Computed values

- Pb2Sn2SeTe3 (space group C2/m), (100) surface, 21.8 Å film: DFT-PBEsol theoretical band gap 0.16 eV
- (110) FeN<sub>4</sub> surface (space group P-1), 3.6 Å thin film: DFT-HSE06 theoretical band gap 1.07 eV
- Co5Al (space group P-62m), (10-10) surface, 11.2 Å film: PBEsol+DMFT theoretical band gap 0.00 eV
- NiCoAl5 (space group P4/mmm): DFT-HSE06 theoretical band gap 0.00 eV
- Sc4Ga2AlBN8 (space group P1): DFT-HSE06 theoretical band gap 2.70 eV
- GeNb<sub>2</sub>SiW (space group Pmc2<sub>1</sub>): DFT-HSE06 theoretical band gap 0.00 eV
- CaAlSiN3 (space group P21), (100) surface, 4.9 Å film: DFT-PBEsol theoretical band gap 2.04 eV; vs experimental value: bulk CaAlSiN3 (orthorhombic, Cmc21): band gap 4.91 eV
- Sc3RuCo2Sn3 (space group P-62m), (10-10) surface, 12.8 Å film: DFT-r2SCAN theoretical band gap 0.00 eV
- MoS<sub>2</sub>Te<sub>2</sub>Zr (space group Cm), sheet, 2-layer: HISS theoretical band gap 0.00 eV
- (110) MoRhTaTi surface (space group F-43m), 8.8 Å thin film: HSEsol+SOC theoretical band gap 0.00 eV
- La2NBi, (100) film, about 7 Å thick: HISS theoretical band gap 0.00 eV
- GeSeTe (space group C2/m), sheet, 1 layer: vdW-DF3-opt2 theoretical band gap 0.00 eV